{"compound": "oxygen vacancy (V_O) close to the interface between amorphous Al2O3 and amorphous InGaZnO4", "system": "a-Al2O3 side, 5.1 Å from interface 2, site with 3 Al nearest neighbors", "method": "HSE", "remark": "one site in one model; one charge is only metastable; this method missed its lab check; includes rebonding", "vertical level above valence band of amorphous InGaZnO4 (charge 0 to +1) [eV]": 1.08, "relaxation energy after the vertical transition (charge 0 to +1) [eV]": 2.02, "mass-weighted displacement ΔQ between the charge states (+1/0) [amu^½ Å]": 6.5}
{"compound": "oxygen vacancy (V_O) close to the interface between amorphous SiO2 and amorphous InGaZnO4", "system": "a-InGaZnO4 side, 1.2 Å from interface 2, site with 3 In nearest neighbors", "method": "HSE", "remark": "one site in one model; a metastable level; the glass itself may hold the carrier; this method missed its lab check; includes rebonding", "vertical level above valence band of amorphous InGaZnO4 (charge +1 to 0) [eV]": 3.20, "relaxation energy after the vertical transition (charge +1 to 0) [eV]": 1.42, "vertical level above valence band of amorphous InGaZnO4 (charge 0 to +1) [eV]": 0.35, "relaxation energy after the vertical transition (charge 0 to +1) [eV]": 1.43, "mass-weighted displacement ΔQ between the charge states (+1/0) [amu^½ Å]": 14.8}